{"compound": "aluminium nitride (AlN)", "system": "Mo on the Al site, q = 0, S = 1/2, approximate Cs symmetry", "method": "r2SCAN on HSE06 geometries", "remark": "the ground state is unsure", "total aluminum spin population [electrons]": 0.05, "total molybdenum spin population [electrons]": 0.78, "total nitrogen spin population [electrons]": 0.17}
{"compound": "alpha-aluminum(III) oxide", "space_group": "R3̄c", "system": "W at an interstitial site, spin-1 center in the +2 charge state, symmetry close to S₆", "method": "hybrid DFT (HSE06)", "total aluminum spin population [electrons]": 0.06, "total oxygen spin population [electrons]": 0.50, "total tungsten spin population [electrons]": 1.45}